{"compound": "zinc-blende indium(III) phosphide", "space_group": "F-43m, No. 216", "system": "vacant In site, charge -2, spin 1/2, about C3v symmetry, nucleus: P with 4 In at 2.56 to 2.58 Å, 4.08 Å from the atom with the most spin, mean of 3 alike", "method": "HSE06", "remark": "the isotropic part lacks core polarization", "isotropic component of the phosphorus-31 hyperfine tensor [MHz]": 35.0, "³¹P dipolar HFC A_dip (A∥ = A_iso + 2A_dip) [MHz]": 14.7}
{"compound": "zinc-blende GaP", "space_group": "F-43m", "system": "vacancy of P, charge 0, spin 1/2, about Cs symmetry, nucleus: P with 4 Ga at 2.35 to 2.37 Å, 2.35 Å from the atom with the most spin, mean of 2 alike", "method": "r2SCAN on HSE06 geometries", "remark": "this charge is never the stable one; the isotropic part lacks core polarization", "isotropic component of the phosphorus-31 hyperfine tensor [MHz]": 83.4, "³¹P dipolar HFC A_dip (A∥ = A_iso + 2A_dip) [MHz]": 12.1}
{"compound": "α-quartz silicon dioxide", "system": "P at the Si position paired with N at the O position, charge -1, spin 1/2, about C1 symmetry, nucleus: P with 1 N at 1.56 Å and 3 O at 1.65 to 1.79 Å, part of the defect and with the most spin", "method": "PBEsol on HSE06 geometries", "remark": "this charge is never the stable one; the isotropic part lacks core polarization; in a test radical the isotropic part was over 25% off the all-electron value", "isotropic component of the phosphorus-31 hyperfine tensor [MHz]": 2628, "³¹P dipolar HFC A_dip (A∥ = A_iso + 2A_dip) [MHz]": 119}
{"compound": "4H-SiC", "space_group": "P63mc", "system": "P on Si's site next to interstitial C, 4H polytype, charge +1, spin 1, on the hexagonal site of Si, about Cs symmetry, nucleus: P with 4 C at 1.70 to 1.82 Å, part of the defect, 2.61 Å from the atom with the most spin", "method": "DD-PBE0 on HSE06 geometries", "remark": "the isotropic part lacks core polarization", "isotropic component of the phosphorus-31 hyperfine tensor [MHz]": 165, "³¹P dipolar HFC A_dip (A∥ = A_iso + 2A_dip) [MHz]": 9.94}
{"compound": "β-silicon nitride", "system": "P at the Si position paired with P at the Si position, charge +1, spin 1/2, about C1 symmetry, nucleus: P with 4 N at 1.68 to 2.08 Å, part of the defect and with the most spin", "method": "PBEsol on HSE06 geometries", "remark": "this charge is never the stable one; the isotropic part lacks core polarization; in a test radical the isotropic part was over 25% off the all-electron value", "isotropic component of the phosphorus-31 hyperfine tensor [MHz]": 2978, "³¹P dipolar HFC A_dip (A∥ = A_iso + 2A_dip) [MHz]": 132}